DFT results

| formula | space group | functional | result |
|---|---|---|---|
| MgY3Ga2 intermetallic | #123 | r²SCAN | unit cell dimension a 3.639 Å; cell parameter along the c axis 10.94 Å; theoretical density 4.932 g cm⁻³; mean NN distance 3.113 Å; average bond length from Ga to its 8 closest atoms 3.108 Å |
| yttrium palladium borocarbide (YPd2B2C) | #139 | MS2 | E_f -0.50 eV/atom |